We ran B1WC on Cu2CaGeTe4 [I-4, #82] and found that its calculated Eg (direct) is 0.765 eV.